[PBEsol on HSE06 geometries] cassiterite (tin dioxide), Ta-Zn pair (Ta(Sn)–Zn(Sn)), charge +1, spin 1, about C1 symmetry, nucleus: Sn with 6 O at 2.02 to 2.19 Å, 4.93 Å from the atom with the most spin (remark: not a gapped ground state in this method; the isotropic part lacks core polarization): a_iso(¹¹⁹Sn) = 97.6 MHz, A_dip(¹¹⁹Sn) (A∥ = A_iso + 2A_dip) = 1.64 MHz
[DD-PBE0 on HSE06 geometries] baddeleyite-type hafnium oxide, Sn-Cu pair (Sn(Hf)–Cu(i)), charge +2, spin 1/2, about C1 symmetry, nucleus: Sn with 7 O at 2.03 to 2.37 Å and 1 Cu at 2.53 Å, part of the defect, 2.53 Å from the atom with the most spin (remark: the isotropic part lacks core polarization): a_iso(¹¹⁹Sn) = 28.9 MHz, A_dip(¹¹⁹Sn) (A∥ = A_iso + 2A_dip) = -1.19 MHz
[DD-PBE0 on HSE06 geometries] α-quartz silica (space group P3221, no. 154), Ga-Sn pair (Ga(Si)–Sn(Si)), charge 0, spin 1/2, about C1 symmetry, nucleus: Sn with 4 O at 1.89 to 2.00 Å, part of the defect, 2.0 Å from the atom with the most spin (remark: the isotropic part lacks core polarization): a_iso(¹¹⁹Sn) = 341 MHz, A_dip(¹¹⁹Sn) (A∥ = A_iso + 2A_dip) = 14.5 MHz
[r2SCAN on HSE06 geometries] wurtzite GaN (space group P63mc), Mn on Ga's site next to Sn on Ga's site, charge +1, spin 2, about C1 symmetry, nucleus: Sn with 4 N at 2.02 to 2.05 Å, part of the defect, 3.27 Å from the atom with the most spin (remark: the isotropic part lacks core polarization): a_iso(¹¹⁹Sn) = -44.3 MHz, A_dip(¹¹⁹Sn) (A∥ = A_iso + 2A_dip) = -1.78 MHz
[r2SCAN on HSE06 geometries] cubic diamond (carbon), Al-Sn pair (Al(C)–Sn(C)), charge 0, spin 1/2, about Cs symmetry, nucleus: Sn with 6 C at 1.95 to 2.42 Å and 1 Al at 2.32 Å, part of the defect, 2.13 Å from the atom with the most spin (remark: the isotropic part lacks core polarization): a_iso(¹¹⁹Sn) = -282 MHz, A_dip(¹¹⁹Sn) (A∥ = A_iso + 2A_dip) = -27.4 MHz